Calculated properties

- H_i in a-InGaZnO4, sample #8 (168 atoms), Fermi level at the CBM, relative to ½H2: HSE06 (remark: a learned potential made the glass; not checked against measurements) formation energy at the most stable site (charge +1) -1.03 eV, formation energy at the most stable site (charge -1, counting only the hydride at -1) 0.80 eV, formation energy at the most stable site (charge -1, as a hydroxyl beside two trapped electrons) 0.27 eV